Crystal, Symmetry, System, Method, Remark, Result
F-covered Si(100)-p(2×1) with all dimers doubly occupied (one F per dimer Si), -, "C atom (bonded to 3 H and N; C-N 1.45 Å; one of 4 alike) of intact adsorbed ZrCp(NMe2)3, coverage = 0.85/nm2", HSE06 ΔSCF on r2SCAN+rVV10 geometries, "not checked against measurements; at best metastable, as a reacted form is lower", carbon 1s binding energy minus that of carbon bonded to 3 hydrogen atoms and one nitrogen atom in gaseous ZrCp(NMe2)3 0.65 eV
a 3-atom Zn cluster on bare TaC(100), -, "lowest form found, unreacted with the surface", GGA-PBEsol, the same calculation in r2SCAN+rVV10 missed its lab check, "−E_form per atom of the adsorbed cluster, relative to isolated adatoms (positive = stable) 0.46 eV; reaction energy for cluster(N) → cluster(N−1) + isolated adatom, all adsorbed 0.78 eV; per-atom energy with the bulk metal as zero 0.46 eV; cohesive energy per atom of the adsorbed cluster, including its bonding to the surface, vs. free atoms (positive = bound) 1.12 eV"
polar orthorhombic (Pca21) HfO2 with Y on 12.5% of the cation sites and compensating vacancies on 3.12% of the O sites, -, "εxx = εyy = -2% referred to the polar phase's (111) plane, this phase's own lowest-energy orientation, one SQS realization, Hf28Y4O62", r2SCAN+rVV10, -, average Bader charge of Y 2.24 e; average Bader charge of Hf 2.72 e; average Bader charge of O -1.37 e
bare InP(110), -, "etch step *PH2 + *PH → *P + PH3(g) (PH3 forming from PH2 and a neighbouring PH; once the site has reacted with 3 HBr), 1.47 nm² cell", RPBE//r2SCAN+rVV10, not checked against measurements; other bonds change too; the initial surface may have a lower form; the reference surface relaxed to a lower form, "ΔE to the separated products 1.10 eV; reaction energy to the separated products, at the best site found 0.44 eV"
metallic rhodium, No. 225, "H-N interstitial pair, 108-site supercell, H–N distance 4.66 Å, no shared host neighbors, H coordinated by 6 Rh and N by 6 Rh", r²SCAN, not checked against measurements, binding energy (positive for attraction) -0.016 eV
HfSiO4, I41/amd, "La on Hf's site next to Ti on Hf's site, in its lowest form at each charge", HSE, not checked against measurements, "formation energy change ΔE_form at the VBM for defect charge -1 and a -1.5% hydrostatic change in cell volume 246 meV; formation energy change ΔE_form at the VBM for defect charge -1 and a +1.5% hydrostatic change in cell volume -250 meV; formation enthalpy change of the defect in charge state -1 with -2% equibiaxial strain in the (001) plane, Fermi energy at the valence-band edge 380 meV; formation enthalpy change of the defect in charge state -1 with +2% equibiaxial strain in the (001) plane, Fermi energy at the valence-band edge -412 meV; formation energy at -1% strain under [100] uniaxial stress relative to the unstrained crystal, charge state -1, energetically most favourable orientation, Fermi level at the valence band maximum 90 meV; formation energy at +1% strain under [100] uniaxial stress relative to the unstrained crystal, charge state -1, energetically most favourable orientation, Fermi level at the valence band maximum -96 meV"
zirconium silicate model compound SiF3-OZr(OH)3 undergoing Si–O cleavage by HF2⁻ in aqueous medium, -, "microsolvated by 3 extra waters, 1 mol/L etchant, associative route", ωB97M-V/SMD//B3LYP-D4, "this method missed its lab check; the metal has fewer neighbors than in many solids, so may react far more easily than its film; the metal may hold too few waters; forms with a further bridge, which can be much lower, were left out", gas-phase electronic energy term in the Gibbs free energy barrier ΔG‡ at 25 °C 7.0 kJ/mol; implicit solvation term in ΔG‡ (25 °C) 60.3 kJ/mol; ZPE contribution to ΔG‡ at 25 °C -7.5 kJ/mol; thermal enthalpy correction to ΔG‡ (excluding ZPE) at 25 °C 2.0 kJ/mol; entropy correction (-TΔS) to the Gibbs activation energy at 25 °C -6.1 kJ/mol
reaction Ir(C2H4)2(acac)* → Ir(CH3C(O)CC(CH3)O)(C2H4)2* + H* on Ir(211) precovered with 4.4 Al per nm², -, "1.82 nm² cell, acac: acetylacetonate", RPBE//rev-vdW-DF2, "the barrier may be far too high, as the path may not begin at the reactant's lowest pose", energy of the activated complex relative to the reactant in the gas phase -0.78 eV
α-cristobalite SiO2(101) with 4.9 single silanols per nm², -, "band of the Si-O stretch of OH bonded to Si (mixed with the motion of the slab's own bonds; 2 modes per cell) at the reacting site after the step O-H* + Si(nPr)Cl3 → O-Si(nPr)Cl2* + HCl, 1.6 nm² cell", r2SCAN+rVV10, such values missed their lab check in r2SCAN+rVV10; the product may have lower forms, ω_harm (intensity-weighted mean) 977 1/cm; harmonic band position after H → D exchange 954 1/cm
transition state for conversion of Mo(CH2CHCH2)4 and CH3OH into Mo(CH2CHCH2)3(CH3O) and CH3CHCH2 by homogeneous vapor-phase protonolysis, -, singlet reaction channel, ωB97X-D3(BJ), -, imaginary frequency magnitude 1192 1/cm; overall charge on the first reactant's atoms by Hirshfeld (stockholder) partitioning 0.05 e
(-111)-oriented monoclinic ZrO2 after surface hydroxylation (4.5 × 10¹⁴ OH/cm² in bridging sites), -, "F atom (bonded to B) of intact adsorbed BF3, coverage = 0.75/nm2", PBEsol ΔSCF on r2SCAN+rVV10 geometries, "its lab check passed, but had no case like this; a bond of the surface opens", "F 1s core-level binding energy (CLBE, from the surface's pre-adsorption vacuum level, aligned to one measured peak) 691.27 eV"
amorphous ternary oxide containing indium and gallium in a mole ratio of 1 to 1, -, "Ga atom (bonded to 4 O; 3.25 Å from the defect) at interstitial H (charge -1; as H on metal; nearest metals Ga at 1.6 Å, In at 2.0 Å, Ga at 2.7 Å, In at 2.7 Å and Ga at 3.3 Å)", LAK on r2SCAN geometries, such values missed their lab check; a learned potential made the glass; usually not the lowest form at this charge, C_Q (e²qQ/h) of ⁷¹Ga 18.9 MHz
Al(C2H5)2Cl adsorbed on Al/Sc-terminated Al3Sc(111), -, -, detailed balance with unit sticking on RPBE//rev-vdW-DF2, the same calculation in rev-vdW-DF2 missed its lab check on binding energies, log10 k_des (s⁻¹) at 200 °C 12.4; log10 k_des (s⁻¹) at 300 °C 13.2; log10 k_des (s⁻¹) at 400 °C 13.8
4H-silicon carbide, -, "scandium-titanium pair (Sc_Si–Ti_Si), 4H polytype, charge 0, spin 1/2, on the quasi-cubic site of Si and the quasi-cubic site of Si, about C1 symmetry, nucleus: Si with 4 C at 1.87 to 1.88 Å, 1.87 Å from the atom with the most spin", DD-PBE0 on HSE06 geometries, the isotropic part lacks core polarization, Si-29 contact hyperfine constant 25.6 MHz; axial component b of the ²⁹Si hyperfine tensor (A∥ = a + 2b) 0.76 MHz
indium solute at the Σ7 CSL symmetric tilt boundary (321)[-111] in fcc copper, -, "Cu-site substitution at the loosest site, GB area per solute 0.96 nm²", r²SCAN, this method missed its lab check, "ΔE_seg (bulk Cu substitutional reference, negative = exothermic segregation) -0.77 eV"
pristine hexagonal La2O3(0001), -, "intact adsorbed SiMe2(NMe2)2, coverage = 0.83/nm2", r2SCAN on r2SCAN+rVV10 geometries, -, vacuum level with the adsorbate relative to that of the adsorbate-free surface 0.16 eV